{"formula": "Si(111), with one H on each top Si atom", "case": "etch step (*Si)GeHF2 + H2O(g) → *SiH + GeHF2(OH)(g) (H2O breaking the last Ge-Si back bond), 1.15 nm² cell", "xc": "transition-state theory on ωB97M-V//r2SCAN+rVV10 with a CCSD(T) cluster correction", "remark": "r2SCAN+rVV10 missed its lab check on barriers", "log10 of the rate per empty site in s⁻¹ for gas-phase reactant at 1 Torr crossing the barrier at 25 °C": -28.8, "log10 of the rate per empty site in s⁻¹ for gas-phase reactant at 1 Torr crossing the barrier at 250 °C": -15.4, "log10 of the rate per empty site in s⁻¹ for gas-phase reactant at 1 Torr crossing the barrier at 600 °C": -8.1, "log10 k (k in s⁻¹) at 25 °C, starting from the adsorbed state": -21.9, "log10 k (k in s⁻¹) at 250 °C, starting from the adsorbed state": -7.2}
{"formula": "amorphous SiO2 with 4.1 OH per nm²", "case": "reaction O-H* + GaMe3 → O-GaMe2* + CH4 (first ligand exchange), 1.45 nm² cell", "xc": "transition-state theory on HSE06-D3(BJ)//r2SCAN+rVV10 with a ωB97M-V cluster correction", "remark": "r2SCAN+rVV10 missed its lab check on barriers; one patch of a glass that a learned potential made", "log10 reaction rate (s⁻¹ per free site, from the gas, 1 Torr, 100 °C)": 4.7, "log10 reaction rate (s⁻¹ per free site, from the gas, 1 Torr, 200 °C)": 3.7, "log10 reaction rate (s⁻¹ per free site, from the gas, 1 Torr, 300 °C)": 3.1, "log10 reaction rate (s⁻¹ per free site, from the gas, 1 Torr, 400 °C)": 2.7, "log10 k for the surface reaction of the adsorbed reactant (k in s⁻¹, 100 °C)": 7.7, "log10 k for the surface reaction of the adsorbed reactant (k in s⁻¹, 200 °C)": 8.8}